DFT results

hexagonal VGaIn<sub>2</sub>O<sub>6</sub> in P-6m2 was studied in r2SCAN, where its bulk elastic modulus equals 197 GPa.

Within r2SCAN, the (210) face of tetragonal Tl<sub>2</sub>RaGePo<sub>4</sub> in P-42<sub>1</sub>c (remark: perhaps lowered by a distortion) is found to have a surface energy per unit area of 0.23 J m-2.

Within r2SCAN+rVV10, monoclinic MoCoSrN<sub>3</sub> in P2<sub>1</sub>/c is found to have a formation energy per atom of -0.61 eV/atom.

Within r2SCAN, orthorhombic LaV<sub>3</sub>SiBi in Amm2 (remark: the magnetic order is undecided) is found to have a magnetic moment of 0.10 μ_B/atom.